With r2SCAN+SOC, we obtain for C4In2P2ScTi7 in Aem2 (pair in the far arrangement) a density of states within about 0.4 eV of the Fermi level of 0.476 states/eV per atom.
With PBEsol, we obtain for In3Mg8 in C2/m a density of states within about 0.4 eV of the Fermi level of 0.409 states/eV per atom.
With PBEsol, we obtain for a Zr_Pd center in Pd (1 out of 27) a density of states within about 0.4 eV of the Fermi level of 1.432 states/eV per atom.
Calculations on an Al_Si center in Au2Si2Y in I4/mmm (1 out of 10) with r2SCAN yield a density of states within about 0.4 eV of the Fermi level of 0.252 states/eV per atom.
Calculations on an In_Zn center in Ba3Pd4Zn4 in I-42m (1 out of 12) with HSE06 yield a density of states within about 0.4 eV of the Fermi level of 0.460 states/eV per atom.
With r2SCAN+D3(BJ), we obtain for Ca2CuGe3Pd2 in Pm a density of states within about 0.4 eV of the Fermi level of 0.512 states/eV per atom.
With AM05, we obtain for Ba2CaGe3La3Sn3 in C2 a density of states within about 0.4 eV of the Fermi level of 0.697 states/eV per atom.
Calculations on an Al_Si center (site 3 of 3) in Ir3La2MnSi4 in C222 (1 out of 12) with r2SCAN yield a density of states within about 0.4 eV of the Fermi level of 0.595 states/eV per atom, a spin polarisation near the Fermi level of -1.66 %, a net spin moment of the cell of 8.987 μB and a largest spin moment on one atom of 3.266 μB.
Calculations on a neutral V_Mg center in C15b MgNi4Y (24-atom supercell) with rVV10 yield a density of states within about 0.4 eV of the Fermi level of 0.944 states/eV per atom.
Calculations on Al3Ge2PdSr3 in P-62m with PBEsol yield a density of states within about 0.4 eV of the Fermi level of 0.421 states/eV per atom, a shear modulus (Hill average) of 37.63 GPa, a Young's modulus (Hill average) of 93.25 GPa, an elastic constant C11 of 89.52 GPa, an elastic constant C12 of 37.78 GPa and an elastic constant C13 of 41.00 GPa.
Calculations on NiSn2 in Fm-3m with PBEsol (remark: doubtful) yield a density of states within about 0.4 eV of the Fermi level of 0.366 states/eV per atom.
With MS1, we obtain for a neutral V_Sb center in N2SbTe2 in P-1 (35-atom supercell) a density of states within about 0.4 eV of the Fermi level of 0.247 states/eV per atom.
With r2SCAN, we obtain for a Ta_Ti center (site 1 of 3) in C3Si2Ti5 MAX phase (1 out of 20) a density of states within about 0.4 eV of the Fermi level of 0.338 states/eV per atom.
With PBEsol, we obtain for AlB8Ta3 in P6/mmm a density of states within about 0.4 eV of the Fermi level of 0.242 states/eV per atom.
Calculations on a Co_Si center (next to 2 Si and 6 Zr) in Si2Zr in C2/c (1 out of 20) with r2SCAN+rVV10 yield a density of states within about 0.4 eV of the Fermi level of 0.254 states/eV per atom, a spin polarisation near the Fermi level of -11.42 %, a net spin moment of the cell of 1.782 μB and a largest spin moment on one atom of 1.640 μB.
With r2SCAN, we obtain for a neutral Sc_Cu center in AlCuScZn in F-43m (32-atom supercell) a density of states within about 0.4 eV of the Fermi level of 0.397 states/eV per atom.